Relaxed structures from a DFT study of P on Ge's site next to P on Si's site in SiGe (F-43m); an ordered alloy

They can include metastable forms, forms that only their symmetry keeps from distorting, and reference structures, such as a clean host or a free molecule. Many lattices were held, and may come from another functional. Learned potentials proposed many of the starting structures, and made any amorphous part.

A supercell with the defect (31 Ge, 2 P and 31 Si atoms), relaxed in r2SCAN:
64
Lattice="-0.0001 0 -11.0936 11.0935 0 0.0001 0 -11.0935 0" pbc="T T T"
Ge 5.568 -5.55 -11.092
Ge 8.314 -2.767 -11.064
Ge 0.004 -0.02 -11.092
Si 1.424 -9.755 -9.75
Si 4.209 -6.971 -9.751
Si 6.95 -9.715 -9.715
Si 9.73 -6.938 -9.697
Si 1.391 -4.183 -9.697
Si 6.955 -4.172 -9.673
Si 4.168 -1.403 -9.715
Si 9.718 -1.408 -9.673
Ge 0.078 -8.376 -8.394
Ge 2.831 -5.624 -8.396
Ge 8.339 -11.081 -8.31
Ge 5.571 -8.335 -8.325
Ge 8.37 -5.562 -8.268
Ge 0.016 -2.823 -8.268
Ge 5.535 -2.792 -8.31
Ge 2.789 -0.024 -8.325
P 1.427 -6.972 -7.102
Si 4.171 -9.717 -6.953
Si 9.748 -9.677 -6.939
Si 6.938 -6.938 -6.929
Si 4.131 -4.201 -6.939
Si 1.391 -1.391 -6.929
Si 6.925 -1.378 -6.937
Si 9.723 -4.176 -6.805
Ge 2.76 -8.307 -5.641
Ge 5.545 -11.091 -5.543
Ge 8.372 -8.273 -5.543
Ge 5.548 -5.545 -5.547
Ge 2.727 -2.825 -5.543
Ge 8.296 -2.749 -5.526
Ge 11.092 -0.001 -5.547
P 10.956 -5.41 -5.308
Si 1.372 -9.666 -4.201
Si 6.95 -9.682 -4.17
Si 4.119 -6.919 -4.201
Si 4.135 -1.403 -4.17
Si 9.692 -1.364 -4.15
Si 9.689 -6.819 -4.11
Si 1.272 -4.143 -4.111
Si 6.911 -4.145 -4.15
Ge 2.761 -11.076 -2.803
Ge 8.312 -11.074 -2.764
Ge 5.529 -8.308 -2.803
Ge 11.091 -8.288 -2.788
Ge 2.742 -5.544 -2.789
Ge 5.528 -2.764 -2.764
Ge 8.281 -5.516 -2.735
Ge 11.063 -2.734 -2.736
Si 4.17 -9.717 -1.418
Si 9.71 -9.693 -1.388
Si 1.391 -6.937 -1.381
Si 6.913 -6.927 -1.392
Si 4.147 -4.163 -1.388
Si 9.691 -4.145 -1.367
Si 1.38 -1.367 -1.392
Si 6.933 -1.386 -1.382
Ge 2.794 -8.341 -0.024
Ge 8.324 -8.312 0.001
Ge 11.092 -5.545 -0.002
Ge 2.765 -2.777 0
Ge 5.548 -0.001 -0.003

A supercell with the defect (31 Ge, 2 P and 31 Si atoms), relaxed in HSE06:
64
Lattice="-0.0001 0 -11.0936 11.0935 0 0.0001 0 -11.0935 0" pbc="T T T"
Ge 8.325 -8.312 -11.091
Ge 2.765 -2.779 -11.092
Ge 8.313 -2.766 -11.063
Si 1.426 -9.756 -9.754
Si 4.21 -6.972 -9.754
Si 6.95 -9.715 -9.715
Si 9.732 -6.937 -9.695
Si 1.391 -4.185 -9.695
Si 6.955 -4.172 -9.672
Si 4.168 -1.404 -9.715
Si 9.719 -1.408 -9.672
Ge 0.085 -8.375 -8.394
Ge 2.83 -5.63 -8.396
Ge 8.34 -11.082 -8.309
Ge 5.572 -8.335 -8.325
Ge 8.372 -5.561 -8.265
Ge 0.015 -2.825 -8.265
Ge 5.536 -2.792 -8.309
Ge 2.789 -0.025 -8.325
P 1.437 -6.981 -7.104
Si 4.174 -9.721 -6.955
Si 9.748 -9.674 -6.94
Si 6.937 -6.936 -6.929
Si 4.128 -4.201 -6.94
Si 1.39 -1.39 -6.929
Si 6.926 -1.379 -6.936
Si 9.724 -4.178 -6.8
Ge 2.764 -8.311 -5.644
Ge 8.372 -8.27 -5.543
Ge 5.547 -5.545 -5.547
Ge 2.723 -2.826 -5.543
Ge 8.298 -2.751 -5.527
Ge 5.547 0 -5.543
Ge 11.091 0 -5.547
P 10.955 -5.41 -5.309
Si 1.372 -9.665 -4.202
Si 6.95 -9.68 -4.172
Si 4.119 -6.919 -4.202
Si 6.91 -4.144 -4.151
Si 4.134 -1.404 -4.172
Si 9.691 -1.363 -4.151
Si 9.686 -6.814 -4.109
Si 1.267 -4.141 -4.111
Ge 2.761 -11.077 -2.803
Ge 8.311 -11.073 -2.764
Ge 5.53 -8.308 -2.803
Ge 11.09 -8.286 -2.79
Ge 2.739 -5.543 -2.791
Ge 5.527 -2.764 -2.764
Ge 8.277 -5.514 -2.732
Ge 11.061 -2.73 -2.732
Si 4.169 -9.716 -1.418
Si 9.71 -9.692 -1.389
Si 1.389 -6.936 -1.382
Si 6.913 -6.929 -1.39
Si 4.145 -4.163 -1.39
Si 9.69 -4.143 -1.366
Si 1.382 -1.366 -1.39
Si 6.932 -1.385 -1.382
Ge 2.793 -8.339 -0.025
Ge 5.568 -5.548 0.001
Ge 11.091 -5.544 -0.002
Ge 0.002 -0.02 0.001
Ge 5.548 -0.001 -0.003

A supercell with the defect (31 Ge, 2 P and 31 Si atoms), relaxed in PBEsol:
64
Lattice="-0.0001 0 -11.0936 11.0935 0 0.0001 0 -11.0935 0" pbc="T T T"
Ge 5.57 -5.551 -11.086
Ge 8.315 -2.767 -11.063
Ge 0.004 -0.022 -11.086
Si 1.426 -9.755 -9.746
Si 6.947 -9.713 -9.714
Si 4.21 -6.972 -9.747
Si 9.724 -6.94 -9.702
Si 1.393 -4.177 -9.703
Si 6.957 -4.172 -9.669
Si 4.167 -1.401 -9.715
Si 9.719 -1.41 -9.669
Ge 0.067 -8.38 -8.398
Ge 2.837 -5.612 -8.4
Ge 8.338 -11.081 -8.311
Ge 5.571 -8.335 -8.321
Ge 8.374 -5.565 -8.267
Ge 0.019 -2.826 -8.267
Ge 5.536 -2.79 -8.311
Ge 2.789 -0.024 -8.321
P 1.371 -6.914 -7.097
Si 4.155 -9.701 -6.952
Si 9.745 -9.681 -6.941
Si 6.939 -6.938 -6.927
Si 4.135 -4.198 -6.942
Si 1.392 -1.392 -6.927
Si 6.926 -1.379 -6.939
Si 9.743 -4.196 -6.804
Ge 2.732 -8.279 -5.644
Ge 5.54 -11.087 -5.541
Ge 8.374 -8.275 -5.541
Ge 5.548 -5.545 -5.547
Ge 2.728 -2.827 -5.541
Ge 8.308 -2.762 -5.527
Ge 11.092 -0.001 -5.547
P 11.019 -5.474 -5.333
Si 1.369 -9.662 -4.201
Si 6.95 -9.682 -4.169
Si 4.116 -6.916 -4.202
Si 6.912 -4.146 -4.152
Si 4.136 -1.404 -4.169
Si 9.692 -1.365 -4.152
Si 9.693 -6.829 -4.102
Si 1.282 -4.147 -4.103
Ge 2.763 -11.073 -2.807
Ge 8.312 -11.077 -2.764
Ge 5.526 -8.31 -2.807
Ge 11.091 -8.296 -2.779
Ge 2.75 -5.544 -2.779
Ge 5.531 -2.765 -2.764
Ge 8.282 -5.513 -2.738
Ge 11.06 -2.736 -2.739
Si 4.17 -9.716 -1.417
Si 9.707 -9.698 -1.383
Si 1.391 -6.938 -1.378
Si 6.908 -6.925 -1.401
Si 4.151 -4.16 -1.383
Si 9.693 -4.146 -1.367
Si 1.378 -1.362 -1.401
Si 6.934 -1.387 -1.381
Ge 2.794 -8.34 -0.02
Ge 8.316 -8.311 -0.004
Ge 11.092 -5.545 -0.001
Ge 2.765 -2.77 -0.004
Ge 5.547 0 -0.003

A supercell with the defect (31 Ge, 2 P and 31 Si atoms), relaxed in RPBE:
64
Lattice="-0.0001 0 -11.0936 11.0935 0 0.0001 0 -11.0935 0" pbc="T T T"
Ge 5.57 -5.548 -11.089
Ge 8.314 -2.766 -11.062
Ge 0.002 -0.022 -11.089
Si 4.211 -6.973 -9.751
Si 1.428 -9.756 -9.75
Si 6.949 -9.715 -9.715
Si 9.727 -6.941 -9.699
Si 1.394 -4.18 -9.7
Si 6.958 -4.173 -9.668
Si 4.168 -1.403 -9.715
Si 9.72 -1.41 -9.668
Ge 0.074 -8.38 -8.398
Ge 2.835 -5.619 -8.399
Ge 8.338 -11.081 -8.31
Ge 5.572 -8.335 -8.323
Ge 8.375 -5.563 -8.265
Ge 0.017 -2.827 -8.265
Ge 5.535 -2.791 -8.31
Ge 2.789 -0.025 -8.323
P 1.388 -6.932 -7.089
Si 4.163 -9.709 -6.952
Si 9.747 -9.678 -6.941
Si 6.938 -6.937 -6.928
Si 4.132 -4.2 -6.942
Si 1.391 -1.391 -6.928
Si 6.925 -1.378 -6.939
Si 9.738 -4.191 -6.8
Ge 2.746 -8.293 -5.643
Ge 5.543 -11.089 -5.541
Ge 8.375 -8.272 -5.542
Ge 5.547 -5.545 -5.547
Ge 2.725 -2.828 -5.542
Ge 8.303 -2.757 -5.528
Ge 11.092 -0.001 -5.547
P 10.995 -5.45 -5.325
Si 1.371 -9.664 -4.201
Si 6.952 -9.681 -4.171
Si 4.117 -6.918 -4.201
Si 6.911 -4.145 -4.152
Si 4.134 -1.405 -4.172
Si 9.691 -1.365 -4.152
Si 9.691 -6.821 -4.106
Si 1.274 -4.146 -4.107
Ge 2.761 -11.075 -2.807
Ge 8.311 -11.075 -2.764
Ge 5.528 -8.308 -2.807
Ge 11.09 -8.292 -2.784
Ge 2.746 -5.543 -2.784
Ge 5.529 -2.764 -2.764
Ge 8.28 -5.512 -2.736
Ge 11.059 -2.733 -2.736
Si 4.17 -9.717 -1.419
Si 9.709 -9.695 -1.385
Si 1.39 -6.937 -1.38
Si 6.91 -6.927 -1.397
Si 4.15 -4.162 -1.385
Si 9.691 -4.145 -1.365
Si 1.38 -1.363 -1.397
Si 6.934 -1.386 -1.381
Ge 2.794 -8.34 -0.024
Ge 8.319 -8.31 -0.002
Ge 11.091 -5.545 -0.001
Ge 2.764 -2.773 -0.003
Ge 5.547 0 -0.004
